First-principles data

When GdRu₂B₂ (space group Fddd) is calculated with DFT-PBEsol, the ρa(300 K) is 110 μΩ·cm, the electrical resistivity along the b axis at room temperature is 41 μΩ·cm and the electrical resistivity along the c axis at room temperature is 45 μΩ·cm. We ran DFT-r2SCAN on K3PO4 (space group Pnma) and found that its maximum phonon frequency is 1071 cm^-1, its highest zone-centre LO frequency is 1071 cm^-1, its average phonon wavenumber is 354 cm^-1, its ΘD from the first moment of the phonon DOS is 680 K, its width of the largest phonon bandgap is 343 cm^-1 and its zero-point energy is 65.9 meV atom⁻¹. We ran DFT-r2SCAN on BaGe2P2 (space group P42mc) and found that its maximum Pockels coefficient r_max is 3.46 pm/V, its largest product of the cubed refractive index and the Pockels coefficient is 114 pm/V and its maximum electro-optic figure of merit n³r/ε (ε along the field) is 6.71 pm/V. We ran r2SCAN and r2SCAN+rVV10 on SnOF₂ (space group Pca2₁) and found that its wavenumber of the highest-lying longitudinal polar phonon is 709 cm^-1. We ran DFT-r2SCAN on ErCoSi₂ (space group Cmcm) and found that its ħω_p,a is 5.2 eV, its b-axis plasma energy is 2.8 eV and its ħω_p,c is 6.0 eV. When holes in lithium hexahydroaluminate (Li₃AlH₆) (space group R3̄) is calculated with HSE06 + spin-orbit coupling, the maximum power factor divided by relaxation time at room temperature is 22 ×10¹⁰ W/(m K² s), the maximum power factor divided by relaxation time at 600 K is 53 ×10¹⁰ W/(m K² s) and the maximum power factor divided by relaxation time at 900 K is 80 ×10¹⁰ W/(m K² s). We ran r2SCAN+U on CoTi₂O₂(PO₄)₂ (space group P2₁/c) (evaluated at temperature T = 300 K) and found that its phonon frequency below which 50% of the heat is carried is 76 cm^-1 and its phonon frequency below which 90% of the heat is carried is 238 cm^-1. When lithium holmium tetraphosphate (LiHoP₄O₁₂) (space group C2/c) is calculated with DFT-r2SCAN, the root-mean-square displacement of Li along one axis at 0 K is 0.084 Å, the root-mean-square displacement of Ho along one axis at 0 K is 0.032 Å, the root-mean-square displacement of P along one axis at 0 K is 0.041 Å and the root-mean-square displacement of O along one axis at 0 K is 0.059 Å. When the C 1s core level of ScRh₃C (space group Pm3̄m) (reference: graphite, in space group 194) is calculated with DFT-r2SCAN, the binding energy relative to the Fermi level is 284.59 eV, the XPS chemical shift is 0.19 eV, the initial-state contribution to the core-level shift is 1.46 eV and the final-state contribution to the CLS is -1.28 eV. We ran r2SCAN+rVV10 and r2SCAN on ZnIn4P4S (space group R3m) and found that its elastic constant C11 is 122 GPa, its elastic constant C12 is 48.9 GPa, its elastic constant C13 is 40.9 GPa, its elastic constant C33 is 130 GPa, its elastic constant C44 is 28.3 GPa and its elastic constant C14 is -10.9 GPa. When GaTeCl (space group Pnnm) is calculated with r2SCAN+rVV10, the root-mean-square displacement of Ga along one axis at 0 K is 0.046 Å, the root-mean-square displacement of Te along one axis at 0 K is 0.040 Å and the root-mean-square displacement of Cl along one axis at 0 K is 0.067 Å. We ran r2SCAN + spin-orbit coupling on holes in AgNO3 (space group R3m) and found that its maximum power factor divided by relaxation time at room temperature is 24 ×10¹⁰ W/(m K² s), its maximum power factor divided by relaxation time at 600 K is 39 ×10¹⁰ W/(m K² s) and its maximum power factor divided by relaxation time at 900 K is 41 ×10¹⁰ W/(m K² s). When orthorhombic zinc silicon nitride (space group Pna2₁) is calculated with DFT-r2SCAN, the average linear coefficient of thermal expansion (CTE) at 100 K is 1.2 ×10⁻⁶ K⁻¹, the average linear coefficient of thermal expansion (CTE) at 200 K is 3.0 ×10⁻⁶ K⁻¹, the average linear coefficient of thermal expansion (CTE) at room temperature is 4.2 ×10⁻⁶ K⁻¹, the average linear coefficient of thermal expansion (CTE) at 400 K is 5.1 ×10⁻⁶ K⁻¹, the average linear coefficient of thermal expansion (CTE) at 500 K is 5.6 ×10⁻⁶ K⁻¹ and the average linear coefficient of thermal expansion (CTE) at 700 K is 6.2 ×10⁻⁶ K⁻¹. We ran DFT-r2SCAN on CaMg₂(PO₄)₂ (space group P3̄) and found that its Ca c-axis RMS displacement at 298 K is 0.091 Å, its √⟨u_⊥c²⟩ of Ca at 298 K is 0.094 Å, its Mg c-axis RMS displacement at 298 K is 0.090 Å, its √⟨u_⊥c²⟩ of Mg at 298 K is 0.092 Å, its P c-axis RMS displacement at 298 K is 0.087 Å and its √⟨u_⊥c²⟩ of P at 298 K is 0.080 Å. We ran r2SCAN+U on the O 1s core level of perovskite GdTiO₃ and found that its binding energy with respect to the top of the valence band is 530.38 eV. When 6H-cadmium(II) iodide (space group P3̄m1) (evaluated at temperature T = 300 K) is calculated with r2SCAN+rVV10, the phonon frequency below which 50% of the heat is carried is 29 cm^-1 and the phonon frequency below which 90% of the heat is carried is 64 cm^-1. We ran DFT-r2SCAN on BaH₂TeO₂F₄ (space group Pmn2₁) and found that its strongest IR peak position is 3468 cm^-1, its intensity of the strongest infrared line is 1450 km/mol, its combined IR intensity of all vibrational modes is 5697 km/mol and its wavenumber of the highest-lying longitudinal polar phonon is 3545 cm^-1. When MgHg2CdTe4 (space group I-42m) is calculated with r2SCAN and r2SCAN+rVV10, the wavenumber of the highest-lying longitudinal polar phonon is 260 cm^-1. We ran DFT-r2SCAN on Sr₂ZnCoO₂Se₂ (space group P3m1) (evaluated at temperature T = 600 K) and found that its size of cubic forces relative to harmonic forces in per cent for classical thermal motion is 30, its % of heat-carrying phonon scattering from 4ph processes is 17 and its coherence contribution to lattice thermal conductivity in percent is 5. When NiAsF (space group P2₁) is calculated with r2SCAN and PBEsol+U, the strongest IR peak position is 426 cm^-1, the intensity of the strongest infrared line is 317 km/mol, the combined IR intensity of all vibrational modes is 762 km/mol and the wavenumber of the highest-lying longitudinal polar phonon is 484 cm^-1. We ran DFT-r2SCAN on MgP₂ (space group Pna2₁) and found that its averaged Mg self-IFC is 96 N/m and its averaged P self-IFC is 187 N/m. We ran r2SCAN and r2SCAN+rVV10 on Na₂H₂P₂O₆·6H₂O (space group C2/c) and found that its wavenumber of the highest-lying longitudinal polar phonon is 3645 cm^-1. When Zr2Ag (space group I4/mmm) is calculated with DFT-r2SCAN, the superconducting transition temperature for μ* = 0.10 is 0.19 K and the superconducting transition temperature for μ* = 0.16 is 0.00 K. When electrons in Ba₂ZnZrS₅ (space group Cmc2₁) is calculated with r2SCAN + spin-orbit coupling, the absolute Seebeck coefficient S(T = 900 K) at doping level N = 1e+18 cm⁻³ is -617 μV/K, the absolute Seebeck coefficient S(T = 900 K) at doping level N = 1e+19 cm⁻³ is -424 μV/K, the absolute Seebeck coefficient S(T = 900 K) at doping level N = 1e+20 cm⁻³ is -228 μV/K and the absolute Seebeck coefficient S(T = 900 K) at doping level N = 1e+21 cm⁻³ is -57 μV/K.